Computed values

| crystal | symmetry | system | theory | remark | interatomic distance of the most elongated Ta-N neighbor pair at 10.5% applied shear strain [angstrom] |
|---|---|---|---|---|---|
| TaN | Fm-3m | in shear on (111) along [11-2], other stresses relaxed | r2SCAN | in r2SCAN the structure is unstable, or nearly so, even before it's strained | 2.231 |